Calculations on Ge on Al's site in alpha-Al2O3 (space group R-3c) (charge -2, spin 1/2, about C3 symmetry, nucleus: Al with 6 O at 1.84 to 2.00 Å, 4.52 Å from the atom with the most spin, mean of 3 alike) with DD-PBE0 on HSE06 geometries (remark: this charge is never the stable one) yield a ²⁷Al quadrupolar coupling constant of 2.49 MHz and a spin-up minus spin-down electron count in the atom's Voronoi cell of 0.002 electrons.
With optB88-vdW//rev-vdW-DF2, we obtain for CH3F adsorbed on Mo/N-terminated β-Mo2N(001) (remark: the same calculation in rev-vdW-DF2 missed its lab check) an adsorption energy E_ads (negative = bound) of -0.54 eV and a formation energy referenced to gas-phase CH4, HF and H2 of 0.54 eV.
Calculations on Pd on Ga's site in wurtzite GaN (space group P63mc) with hybrid DFT (HSE06) yield a photoluminescence linewidth at 300 K for recombination of a valence-band hole with the defect in charge state -1 of 0.46 eV.
With optB88-vdW//rev-vdW-DF2, we obtain for cleavage of a bond to H in SiHN(C(CH3)(NCH3))(CH3)* forming SiN(C(CH3)(NCH3))(CH3)* and H* on CsCl-type RuSi(110) terminated by a mixed Ru/Si layer (remark: the same calculation in rev-vdW-DF2 missed its lab check) an activation energy (Ea) relative to the adsorbed reactant state of 1.49 eV.
Calculations on Si-site Au (Au(Si)) in beta-silicon nitride (space group No. 176) (in its lowest form at each charge) with DD-r2SCAN (remark: the supercell may bias an open shell's anisotropy; not checked against measurements) yield a minimum principal component of the elastic dipole tensor, charge state -2, Fermi level at the valence band maximum (positive for expansion) of 15.0 eV, a middle eigenvalue of the elastic dipole tensor, charge state -2, EF at the valence band maximum (positive for lattice expansion) of 28.6 eV and a most positive principal value of the elastic dipole tensor for charge state -2, Fermi level pinned at the VBM (positive for an expansive defect) of 31.4 eV.
With DFT-PBEsol, we obtain for interstitial As in InGaZnO4 (space group P2/m) (with its cations ordered, in the lowest form on its migration path) (remark: a rival form or path lies close; not checked against measurements) a minimum principal component of the elastic dipole tensor, charge state +3, Fermi level at the valence band maximum (positive for expansion) of 15.6 eV, a middle eigenvalue of the elastic dipole tensor, charge state +3, EF at the valence band maximum (positive for lattice expansion) of 23.9 eV and a most positive principal value of the elastic dipole tensor for charge state +3, Fermi level pinned at the VBM (positive for an expansive defect) of 47.8 eV.
With DFT (r2SCAN), we obtain for an extra Sb atom in amorphous Al2O3 (charge 0, mean over cells' lowest sites) (remark: a learned potential made the glass) a net atomic charge of Sb from Bader analysis of 0.00 e and a total magnetization of 1 μB.
Calculations on Ti-substituted Hf0.5Zr0.5O2 (monoclinic, P21/c) with a Ti cation fraction of 6.25% (clamped to the polar phase's (001) plane at -3% biaxial strain, in its own lowest orientation, one quasi-random Hf15Zr15Ti2O64 cell) with DFT-PBEsol (remark: not checked against measurements) yield an energy difference from the polar Pca2_1 film, E − E_film(Pca2_1) of -52.8 meV per formula unit.
Calculations on P21/c-phase ZrO2 doped with germanium (3.12% of cations) and containing uncompensated oxygen vacancies (3.12% of oxygen sites) (stress-free, one quasi-random Zr31GeO62 cell) with r2SCAN+rVV10 yield a Ge effective coordination number of 2.0, a mean interatomic distance from Ge to its bonded neighbors of 1.910 Å, a Zr effective coordination number of 6.6, a mean interatomic distance from Zr to its bonded neighbors of 2.138 Å, an O effective coordination number of 3.4 and a mean interatomic distance from O to its bonded neighbors of 2.136 Å.
With DFT (LDA), we obtain for the 8-formula-unit anatase TiO2 supercell with 6 Ge substituted for Ti (one quasi-random cell, stress-free, space group C2/m) (remark: not checked against measurements) a computed energy band gap of 2.85 eV.
Calculations on the gas-phase EI fragmentation pathway SiH3(CF3) + e⁻ → [SiH3]⁺ + CF3 + 2e⁻ with PBE0-D3(BJ)//ωB97X-D3(BJ) (remark: not checked against measurements) yield a 0 K thermochemical threshold energy of 11.63 eV.
With DFT (r2SCAN), we obtain for the asymmetric 48.2° grain boundary (5 -7 1)/(-1 -1 1) (Σ15) in fluorite NiSi2 an excess volume per unit area of 0.40 Å, a smallest distance between two Si atoms of 2.32 Å, a minimum Si-Ni internuclear distance of 2.25 Å and a smallest distance between two Ni atoms of 2.66 Å.
Calculations on a Hf atom (in C10H12HfLaO3; bonded to 3 O, and to 2 O of the surface) of the adsorbed product of the step Hf-O-H* + LaCp3 → Hf-O-La(C5H5)2* + CpH (earlier: HfCl4 binds at O-H and loses Cl as HCl, then H2O replaces the grafted group's Cl with OH, releasing HCl (three times)) on OH-terminated α-cristobalite SiO2(101) bearing 4.9 single Si–OH groups per square nanometer (coverage 0.61 per nm²) with HSE06 ΔSCF on r2SCAN+rVV10 geometries (remark: not checked against measurements; the product may have lower forms; less sure, as electrons probably drifted into a level that the hole pulls down; less sure for a transition metal in a compound) yield a Hf 4f7/2 BE shift from Hf with 4 bonded Cl neighbors in HfCl4 vapor of -1.79 eV.
With LDA on r2SCAN+rVV10 geometries, we obtain for a free-standing (111) film of 8 cation layers cut from polar orthorhombic (Pca21) HfO2 (polar axis c, with 4 H2O taken up on each face and 1 × (H⁺ taken off on the positive face and H⁺ added on the negative face) per 45 Å² cell) (remark: not checked against measurements; some molecules are loosely bound and turn easily; sensitive to the arrangement of H) a vacuum level on the side the polarization points toward minus that on the opposite side of 1.09 eV.
Calculations on the gas-phase dissociative electron attachment e⁻ + RuCl(CO) → Ru(CO) + Cl⁻ with CCSD(T)//ωB97X-D3(BJ) (remark: not checked against measurements; a ground state's spin is unsure) yield a 0 K thermochemical threshold energy of 0.11 eV.
With rev-vdW-DF2, we obtain for adsorbed H2 on Rh(111) with preadsorbed I at 6.0 atoms/nm² (1.01 nm² cell) a minimum bond length from adsorbed-species hydrogen to surface rhodium of 1.70 Å and a H–H bond length in the adsorbate of 0.90 Å.
With r2SCAN+rVV10, we obtain for one HF molecule in borophosphosilicate glass with three B and two P to 14 Si (modelled as Si28B6P4O75) (at one cell's lowest site, centred 2.12 Å from the nearest atom of the undisturbed glass, closest contact H to O 1.47 Å, at rest) (remark: the glass is a bond-switching model; for the intact gas, which may also react with the glass) a molecular Bader charge of -0.06 e, a molecular bond length of 0.996 Å, a maximum displacement d_max of any glass atom of 0.54 Å and a glass deformation energy E_def of 0.36 eV.
With B2GP-PLYP-D3(BJ)//ωB97X-D3(BJ), we obtain for the gas-phase dissociative electron attachment e⁻ + CHF2 → CF2⁻ + H (remark: not checked against measurements) a 0 K thermochemical threshold energy of 2.53 eV.
With CCSD(T)//PBE0-D3(BJ), we obtain for the gas-phase reaction Ru(CO)4(PF3) → Ru(CO)3(PF3) + CO a BDE_298 of 136.0 kJ/mol.
With LAK on r2SCAN geometries, we obtain for an H atom (neighbours Ga at 1.56 Å (which has 3 O), Zn at 1.84 Å (4 O); nearest O at 2.58 and 2.62 Å) at an O vacancy holding one H (charge +1; as H on metal; the missing O was bonded to 2 Ga and 1 Zn; nearest metals Ga at 1.7 Å, Zn at 1.9 Å, Ga at 2.1 Å, Ga at 2.9 Å and In at 3.5 Å) in In-Ga-Zn oxide (amorphous, 1:3:2 metal atomic ratio) (remark: such values missed their lab check, which had only other elements; a learned potential made the glass) a ²H NMR quadrupolar coupling parameter C_Q of 0.093 MHz and a quadrupolar asymmetry of 0.16.
Calculations on an isolated neutral Si–Ta atom pair (lowest electronic state found, positive if the Ta end is positive) with scalar-relativistic r2SCAN yield a dipole moment at R = 2 Å of 2.14 D and a dipole moment at R = 2.2 Å of 2.83 D.
With r2SCAN + Landauer transport, we obtain for the bcc W(110) / 7 F atoms per nm² / bcc W(110) junction (listed from the bottom up, close-packed rows parallel) (remark: this method missed its lab check on sharp joins of pure metals; an idealized interface) a specific resistance (resistance × area) of 1.22 fΩ m², a mean electron reflection probability of 49.4 % and a ballistic Landauer conductance per unit area of 0.4049 ×10¹⁵ S/m².
With rev-vdW-DF2, we obtain for a bilayer of MoSSe (S-Mo-Se from the bottom) on MoSe2 sliding from AbA BaB to AbA CbC stacking (sites lettered from the bottom, anions in capitals, strained to a common lattice) (remark: not checked against measurements; sensitive to the choice of valence shells) an AbA BaB interlayer binding energy of 22.78 meV Å⁻², an activation energy for sliding away from AbA BaB stacking of 23.39 meV per unit cell, an area-normalized sliding barrier from the AbA BaB state of 2.543 meV Å⁻², an energy barrier to leaving the AbA CbC stacking order by sliding of 7.30 meV per unit cell and a maximum shear stress along the interlayer sliding path out of AbA BaB of 567 MPa.
With hybrid DFT (HSE06), we obtain for Cu on Ti's site in rhombohedral BaTiO3 (space group R3m) (remark: this method missed its lab check on levels) a photoluminescence linewidth at 300 K for recombination of a valence-band hole with the defect in charge state -3 of 0.67 eV.
Calculations on a Cl atom (in C2H6ClSi; bonded to Si) of reacted SiMe2Cl2 (split into C2H6ClSi (on Co) and Cl (on Co and Si)) on clean CoSi2(111) with the surface stacking sequence Si/Co/Si (coverage 0.91 per nm²) with RPBE ΔSCF on r2SCAN+rVV10 geometries (remark: not checked against measurements; other products may be lower) yield a core-level Cl 2p3/2 binding-energy shift (relative to Cl bonded to Si in gaseous SiMe2Cl2, after adding the adsorbate-free surface's work function) of -2.39 eV.
Calculations on wurtzite ZnO with Mg on 50% of the cation sites ((0001) film at +2% biaxial strain, one quasi-random Zn24Mg24O48 cell) with DFT (r2SCAN) (remark: not checked against measurements) yield an ε⊥^S (static, E ⊥ c) of 6.99 and a static dielectric constant along c at fixed strain of 8.62.
Calculations on the aqueous cleavage of the B-O bond of [B(OH)3-OH]⁻ by H2O2 (keeping its O-O bond) (3 further explicit waters, etchant at 1 mol/L, dissociative path) with r2SCAN-D4/SMD//B3LYP-D4 (remark: this method missed its lab check; the change with temperature is unreliable) yield a log10 of the reaction rate per bond in 1/s from the Eyring equation at 80 °C with 1 M etchant of 6.7.
With B2GP-PLYP-D3(BJ)//ωB97X-D3(BJ), we obtain for the gas-phase reaction e + TaO2I → TaOI + O⁺ + 2e (remark: not checked against measurements; a ground state's spin is unsure) a 0 K thermochemical threshold energy of 20.80 eV.
With r2SCAN+rVV10, we obtain for antipolar orthorhombic (Pbca) HfO2 with Al on 6.25% of the cation sites, Ce on 3.12% of the cation sites and compensating vacancies on 1.56% of the O sites (stress-free, one quasi-random Hf29Al2CeO63 cell) a mean Al charge state from Bader partitioning, positive for electron loss of 2.60 e, a mean Hf charge state from Bader partitioning, positive for electron loss of 2.72 e, a mean Ce charge state from Bader partitioning, positive for electron loss of 2.39 e and a mean O charge state from Bader partitioning, positive for electron loss of -1.37 e.
With ωB97M-V//ωB97X-D3(BJ), we obtain for the gas-phase dissociation SeCl(NMe2)⁻ (in loosely held pieces) → Se(NMe2)⁻ + Cl (remark: not checked against measurements) an E_diss at 0 K of 2.79 eV.
Calculations on Pca2₁ HfO2 with 6.25% Ce on the cation sites ((001) film at -3% biaxial strain, one quasi-random Hf30Ce2O64 cell, uniform polarization reversal through the tetragonal structure) with DFT (LDA) (remark: not checked against measurements) yield a ferroelectric switching energy barrier of 61.2 meV per formula unit, an energy offset of the reversed-polarization state from the starting state, without dopant migration of 3.3 meV per formula unit and a switched charge density along c divided by two (Ps) of 61.4 μC/cm2.
Calculations on AlN (wurtzite), Lu content 8.33% of cation sites ((0001) film at -1% biaxial strain, one quasi-random Al44Lu4N48 cell, single domain) with r2SCAN+rVV10 (remark: this method missed its lab check) yield a piezoelectric charge constant d33,f of a clamped film, perpendicular to the film plane of 4.20 pm/V.